DFT-PBEsol gives the (010) face of La₂AlSi (space group No. 11) (12.2-Å-thick slab) a work function of 2.98 eV.